Task: estimate the PBEsol + Boltzmann transport with a constant mean free path result for hexagonal Ni3N (relaxed using the r2SCAN functional) (remark: not checked against measurements).
Answer: orbital MR (B ⊥ I, Bλ = 100 T nm, three-axis average) 0.85 %, orbital MR (B ⊥ I, Bλ = 1000 T nm, three-axis average) 23 %, longitudinal Lorentz-force magnetoresistance Δρ/ρ0 (three-axis mean, B × mean free path = 100 T nm) 0.29 % and longitudinal Lorentz-force magnetoresistance Δρ/ρ0 (three-axis mean, B × mean free path = 1000 T nm) 7.8 %

Q: What does r2SCAN + Boltzmann transport with a constant mean free path give for L21 Ni2ZnGe (relaxed using the r2SCAN functional) (remark: not checked against measurements)?
A: The orbital MR (B ⊥ I, Bλ = 100 T nm, three-axis average) is 0.47 %, the orbital MR (B ⊥ I, Bλ = 1000 T nm, three-axis average) is 15 %, the longitudinal Lorentz-force magnetoresistance Δρ/ρ0 (three-axis mean, B × mean free path = 100 T nm) is 0.13 % and the longitudinal Lorentz-force magnetoresistance Δρ/ρ0 (three-axis mean, B × mean free path = 1000 T nm) is 5.5 %.

Task: estimate the r2SCAN + spin-orbit coupling + Boltzmann transport with a constant mean free path result for LaNiSi in I41md (relaxed using the r2SCAN functional) (remark: not checked against measurements).
Answer: orbital MR (B ⊥ I, Bλ = 100 T nm, three-axis average) 1.2 %, orbital MR (B ⊥ I, Bλ = 1000 T nm, three-axis average) 34 %, longitudinal Lorentz-force magnetoresistance Δρ/ρ0 (three-axis mean, B × mean free path = 100 T nm) 0.40 % and longitudinal Lorentz-force magnetoresistance Δρ/ρ0 (three-axis mean, B × mean free path = 1000 T nm) 8.6 %

Task: estimate the PBEsol + Boltzmann transport with a constant mean free path result for Pd5GaAs in P4/mmm (relaxed using the r2SCAN functional) (remark: not checked against measurements).
Answer: orbital MR (B ⊥ I, Bλ = 100 T nm, three-axis average) 1.3 %, orbital MR (B ⊥ I, Bλ = 1000 T nm, three-axis average) 44 %, longitudinal Lorentz-force magnetoresistance Δρ/ρ0 (three-axis mean, B × mean free path = 100 T nm) 0.30 % and longitudinal Lorentz-force magnetoresistance Δρ/ρ0 (three-axis mean, B × mean free path = 1000 T nm) 8.6 %

Task: estimate the r2SCAN + spin-orbit coupling + Boltzmann transport with a constant mean free path result for CaPtP in Pmc21 (structure optimized with r2SCAN, axes chosen so that b > c > a) (remark: not checked against measurements; its Fermi surface is small, so slight doping could change this greatly; it has a gap, or nearly one, in some functional, so may be no metal).
Answer: orbital MR (B ⊥ I, Bλ = 100 T nm, three-axis average) 1.5 %, orbital MR (B ⊥ I, Bλ = 1000 T nm, three-axis average) 100 %, longitudinal Lorentz-force magnetoresistance Δρ/ρ0 (three-axis mean, B × mean free path = 100 T nm) 0.039 % and longitudinal Lorentz-force magnetoresistance Δρ/ρ0 (three-axis mean, B × mean free path = 1000 T nm) 0.56 %

Q: What does r2SCAN + spin-orbit coupling + Boltzmann transport with a constant mean free path give for LuOsB2 in Pnma (at the r2SCAN equilibrium geometry, lattice constants ordered b < a < c) (remark: not checked against measurements)?
A: The orbital MR (B ⊥ I, Bλ = 100 T nm, three-axis average) is 2.2 %, the orbital MR (B ⊥ I, Bλ = 1000 T nm, three-axis average) is 71 %, the longitudinal Lorentz-force magnetoresistance Δρ/ρ0 (three-axis mean, B × mean free path = 100 T nm) is 0.59 % and the longitudinal Lorentz-force magnetoresistance Δρ/ρ0 (three-axis mean, B × mean free path = 1000 T nm) is 9.5 %.

Task: estimate the r2SCAN + spin-orbit coupling + Boltzmann transport with a constant mean free path result for Li2CuSn2 in I41/amd (relaxed using the r2SCAN functional) (remark: not checked against measurements).
Answer: orbital MR (B ⊥ I, Bλ = 100 T nm, three-axis average) 2.0 %, orbital MR (B ⊥ I, Bλ = 1000 T nm, three-axis average) 46 %, longitudinal Lorentz-force magnetoresistance Δρ/ρ0 (three-axis mean, B × mean free path = 100 T nm) 0.83 % and longitudinal Lorentz-force magnetoresistance Δρ/ρ0 (three-axis mean, B × mean free path = 1000 T nm) 17 %

Q: What does HSE06 + Boltzmann transport with a constant mean free path give for fluorite-type PtGa2 in Fm-3m (r2SCAN structure) (remark: not checked against measurements)?
A: The orbital MR (B ⊥ I, Bλ = 100 T nm, three-axis average) is 0.42 %, the orbital MR (B ⊥ I, Bλ = 1000 T nm, three-axis average) is 15 %, the longitudinal Lorentz-force magnetoresistance Δρ/ρ0 (three-axis mean, B × mean free path = 100 T nm) is 0.32 % and the longitudinal Lorentz-force magnetoresistance Δρ/ρ0 (three-axis mean, B × mean free path = 1000 T nm) is 9.6 %.